LAK on r2SCAN geometries gives an O atom (neighbours Zn at 1.93 Å (which has 4 O), Zn at 2.09 Å (4 O), In at 2.18 Å (4 O), In at 2.23 Å (6 O); 3.15 Å from the defect) at an O vacancy (charge 0; the missing O was bonded to 2 In and 1 Ga; nearest metals In at 1.7 Å, In at 1.8 Å, Ga at 2.4 Å, Ga at 3.5 Å and In at 3.7 Å) in amorphous InGaZnO4 (cooled at 270 K/ps) (remark: such values missed their lab check; a learned potential made the glass; includes a lasting rearrangement of the glass) a ¹⁷O quadrupolar coupling constant C_Q of 2.21 MHz and an asymmetry parameter of the nuclear quadrupole interaction of 0.50.